Calculated properties

C on O's site with added H near the interface of amorphous Al2O3 on bixbyite In2O3(001) (2.5 Å into the bixbyite In2O3 from interface 1) was studied in HISS (remark: one site in one model; a metastable level in HSE06; the passivant doesn't stay bonded at the defect; includes a wider rearrangement of the stack; its depth differs with its charge; the same calculation in HSE06 missed its lab check), where its +4/+3 transition level above the VBM of bixbyite In2O3 equals 1.43 eV.